Al-site P at the [1-10] symmetric tilt Σ3 (111) grain boundary in CsCl-type RhAl (one segregated atom for every 0.61 nm² of boundary) was studied in r2SCAN (remark: not checked against measurements), where its min E_seg vs. substitutional solute in bulk RhAl (E_seg < 0: segregation favored) equals -1.44 eV.